Within r2SCAN+rVV10, C$_{17}$H$_{14}$O$_8$ [P$\bar{1}$] is found to have a nearest neighbours (H–O) of 0.99 Å, a nearest neighbours (C–H) of 1.08 Å, a nearest neighbours (C–O) of 1.21 Å and a nearest neighbours (C–C) of 1.34 Å.
Within DFT (r2SCAN), Zr$_3$Co$_2$PdAl$_3$ [P$\bar{6}$2m] is found to have a nearest neighbours (Pd–Al) of 2.53 Å, a nearest neighbours (Co–Al) of 2.65 Å and a nearest neighbours (Zr–Co) of 2.74 Å.
Pd$_8$Cu$_2$S [Immm] was studied in DFT (r2SCAN), where its nearest neighbours (Pd–S) equals 2.28 Å, its nearest neighbours (Pd–Pd) equals 2.66 Å and its nearest neighbours (Pd–Cu) equals 2.68 Å.
Ba3Au3In8 [C2/m] was studied in DFT (r2SCAN), where its nearest neighbours (Au–In) equals 2.82 Å and its nearest neighbours (Ba–In) equals 3.45 Å.
SrLa$_4$N$_5$ [Immm] was studied in DFT (r2SCAN), where its nearest neighbours (La–N) equals 2.46 Å and its nearest neighbours (Sr–N) equals 2.67 Å.
Within r2SCAN+rVV10, Co$_2$TiSe$_3$ [P2$_1$/m] is found to have a nearest neighbours (Co–Co) of 2.33 Å, a nearest neighbours (Co–Se) of 2.39 Å and a nearest neighbours (Ti–Se) of 2.48 Å.
Ca$_2$RhPd$_3$Sb$_4$ [P$\bar{4}$m2] was studied in DFT (r2SCAN), where its nearest neighbours (Pd–Sb) equals 2.59 Å, its nearest neighbours (Rh–Sb) equals 2.64 Å and its nearest neighbours (Ca–Rh) equals 3.43 Å.
BaPb5Te6 [C2/m] was studied in r2SCAN+rVV10, where its nearest neighbours (Pb–Te) equals 3.19 Å and its nearest neighbours (Ba–Te) equals 3.39 Å.
Sr3Cu2Sb4 [C2/m] was studied in r2SCAN+rVV10, where its nearest neighbours (Cu–Sb) equals 2.51 Å, its nearest neighbours (Sr–Sb) equals 3.35 Å and its nearest neighbours (Sr–Cu) equals 3.47 Å.
Within r2SCAN+rVV10, C$_{12}$H$_{16}$N$_2$O$_5$ [P$\bar{1}$] is found to have a nearest neighbours (H–N) of 1.03 Å, a nearest neighbours (H–O) of 1.04 Å, a nearest neighbours (C–H) of 1.08 Å, a nearest neighbours (C–O) of 1.22 Å and a nearest neighbours (C–N) of 1.34 Å.
Mg$_6$IrIn$_2$ [P$\bar{6}$2m] was studied in DFT (r2SCAN), where its nearest neighbours (Mg–Ir) equals 2.66 Å and its nearest neighbours (Mg–In) equals 3.06 Å.
Zr$_4$IrPd [P4/mcc] was studied in DFT (r2SCAN), where its nearest neighbours (Pd–Pd) equals 2.79 Å and its nearest neighbours (Zr–Ir) equals 2.79 Å.
Within r2SCAN+rVV10, Fr$_3$Ag$_3$Bi$_2$ [R$\bar{3}$m] is found to have a nearest neighbours (Ag–Bi) of 2.78 Å, a nearest neighbours (Fr–Bi) of 3.87 Å and a nearest neighbours (Fr–Fr) of 4.00 Å.
SrPbMnCl$_6$ [P$\bar{3}$1c] was studied in r2SCAN+U+rVV10, where its nearest neighbours (Mn–Cl) equals 2.55 Å, its nearest neighbours (Sr–Cl) equals 2.87 Å and its nearest neighbours (Pb–Cl) equals 2.90 Å.
Rb4KBr5 [Immm] was studied in r2SCAN+rVV10, where its nearest neighbours (K–Br) equals 3.31 Å and its nearest neighbours (Rb–Br) equals 3.39 Å.
Within DFT (r2SCAN), Mg$_2$PtBi [P4/mmm] is found to have a nearest neighbours (Mg–Pt) of 2.74 Å and a nearest neighbours (Bi–Bi) of 3.25 Å.
Within DFT (r2SCAN), CaLaAuZn [F$\bar{4}$3m] is found to have a nearest neighbours (Ca–Au) of 3.20 Å, a nearest neighbours (Ca–Zn) of 3.20 Å and a nearest neighbours (La–Au) of 3.20 Å.
FrNpF$_6$ [P$\bar{1}$] was studied in r2SCAN+U, where its nearest neighbours (Np–F) equals 2.07 Å and its nearest neighbours (Fr–F) equals 3.16 Å.
Within DFT (r2SCAN), Hf$_2$CuSi [P2$_1$/m] is found to have a nearest neighbours (Cu–Si) of 2.35 Å and a nearest neighbours (Hf–Cu) of 2.71 Å.
VRu2Ir [P1] was studied in DFT (r2SCAN), where its nearest neighbours (V–Ru) equals 2.58 Å and its nearest neighbours (V–Ir) equals 2.60 Å.
RbKGa$_2$Pb$_2$ [P4mm] was studied in DFT (r2SCAN), where its nearest neighbours (Ga–Pb) equals 2.93 Å, its nearest neighbours (K–Pb) equals 3.52 Å and its nearest neighbours (Rb–Pb) equals 3.60 Å.
ZnScInTe$_3$ [Pnma] was studied in r2SCAN+rVV10, where its nearest neighbours (Zn–Te) equals 2.63 Å, its nearest neighbours (Sc–Te) equals 2.87 Å and its nearest neighbours (In–Te) equals 3.21 Å.
Within r2SCAN+rVV10, K$_6$O$_2$S [C2/m] is found to have a nearest neighbours (K–O) of 2.52 Å and a nearest neighbours (K–S) of 3.13 Å.
Rb$_2$CuZn$_3$F$_{12}$ [P2$_1$/m] was studied in DFT (r2SCAN), where its nearest neighbours (Cu–F) equals 1.88 Å, its nearest neighbours (Zn–F) equals 1.92 Å and its nearest neighbours (Rb–F) equals 3.00 Å.
Ba$_6$Sb$_2$I$_3$Br [C2/m] was studied in r2SCAN+rVV10, where its nearest neighbours (Ba–Sb) equals 3.31 Å, its nearest neighbours (Ba–Br) equals 3.39 Å and its nearest neighbours (Ba–I) equals 3.56 Å.
Within DFT (r2SCAN), YPt$_5$Si$_2$ [Immm] is found to have a nearest neighbours (Pt–Si) of 2.32 Å and a nearest neighbours (Y–Si) of 3.13 Å.
Within DFT (r2SCAN), ErMoO$_4$F [P2$_1$/c] is found to have a nearest neighbours (Mo–O) of 1.73 Å and a nearest neighbours (Er–F) of 2.19 Å.
Within r2SCAN+rVV10, RbSrMgI$_5$ [C2/c] is found to have a nearest neighbours (Mg–I) of 2.72 Å, a nearest neighbours (Sr–I) of 3.15 Å and a nearest neighbours (Rb–I) of 3.56 Å.
TiPt4 [P4/mmm] was studied in DFT (r2SCAN), where its nearest neighbours (Ti–Pt) equals 2.65 Å and its nearest neighbours (Pt–Pt) equals 2.75 Å.
LaPt$_2$Ge$_3$ [I4/mmm] was studied in DFT (r2SCAN), where its nearest neighbours (Ge–Ge) equals 2.47 Å, its nearest neighbours (Pt–Ge) equals 2.50 Å and its nearest neighbours (La–Ge) equals 3.27 Å.
YSc$_5$Ir$_6$ [Cmmm] was studied in DFT (r2SCAN), where its nearest neighbours (Sc–Ir) equals 2.76 Å and its nearest neighbours (Y–Ir) equals 2.86 Å.
Na$_2$AgMgF$_6$ [P2$_1$/c] was studied in DFT (r2SCAN), where its nearest neighbours (Mg–F) equals 1.95 Å, its nearest neighbours (Ag–F) equals 2.08 Å and its nearest neighbours (Na–F) equals 2.22 Å.